{"formula": "SrBa3B8O16", "sg": "Pnc2, no. 30", "xc": "r2SCAN+rVV10", "magnetic moment per atom [μ_B/atom]": 0.00}
{"formula": "InBa2SbSe5", "sg": "Cmc21, no. 36", "xc": "PBE", "magnetic moment per atom [μ_B/atom]": 0.00}
{"formula": "InRhNiMg", "sg": "F-43m, no. 216", "xc": "r2SCAN", "magnetic moment per atom [μ_B/atom]": 0.07}
{"formula": "Rh4LaTe", "sg": "P-6m2, no. 187", "xc": "r2SCAN", "magnetic moment per atom [μ_B/atom]": 0.00}
{"formula": "In3Li3Rb2O7", "sg": "P31m, no. 157", "xc": "r2SCAN", "magnetic moment per atom [μ_B/atom]": 0.00}
{"formula": "PbCa3Se4", "sg": "Pm-3m, no. 221", "xc": "r2SCAN+rVV10", "magnetic moment per atom [μ_B/atom]": 0.00}
{"formula": "PtBa2", "sg": "P-3m1, no. 164", "xc": "r2SCAN+rVV10", "magnetic moment per atom [μ_B/atom]": 0.00}
{"formula": "cubic CoGe", "xc": "r2SCAN", "remark": "the magnetic order is undecided", "magnetic moment per atom [μ_B/atom]": 0.00}
{"formula": "RbNb2O4", "sg": "Cmc21", "xc": "PBEsol", "magnetic moment per atom [μ_B/atom]": 0.00}
{"formula": "CuO2C2N2", "sg": "C2/m, no. 12", "xc": "r2SCAN+rVV10", "remark": "the magnetic order is undecided", "magnetic moment per atom [μ_B/atom]": 0.14}
{"formula": "AlAu2Na", "sg": "P63/mmc, no. 194", "xc": "r2SCAN", "magnetic moment per atom [μ_B/atom]": 0.00}
{"formula": "MnSi", "sg": "Pm-3m, no. 221", "measured": "MnSi (phase not stated): saturation moment per atom = 0.2 μB (spontaneous moment from magnetization)", "xc": "PBE", "magnetic moment per atom [μ_B/atom]": 0.00}